Simulation summary

formula; space group; system; functional; average volume per atom [Å³/atom]
Sr₂Ag₂AsPO₈; Amm2, No. 38; uniaxial strain ∥ [010]: +1%; GGA-PBEsol; 14.5
gadolinium scandium oxide GdScO₂; R-3m, No. 166; at 12 GPa; r²SCAN; 15.9
B₇N₂P₄As; R3m, No. 160; -; GFN1-xTB (tight binding); 10.5
ordered Ga₀.₅Al₀.₅Sb; I-42d, No. 122; -; PET-OMAD-S (machine-learned potential); 28.8